First-principles data

## diamond cubic Si (Fd-3m), C in an interstitial position adjacent to O in an interstitial position, charge +1, spin 1/2, about Cs symmetry, nucleus: C with 3 Si at 1.79 to 1.82 Å, part of the defect and with the most spin
PBEsol on HSE06 geometries results
remark: sensitive to the k-mesh
atomic spin population (Voronoi partitioning): 0.214 electrons

## 3C-SiC (F-43m), missing Si atom, 3C polytype, charge +1, spin 1/2, about C2v symmetry, nucleus: C with 3 Si at 1.84 to 1.85 Å, with the most spin, mean of 2 alike
r2SCAN on HSE06 geometries results
remark: a lower, rearranged state exists; the state is in doubt; may be spin-contaminated
atomic spin population (Voronoi partitioning): 0.680 electrons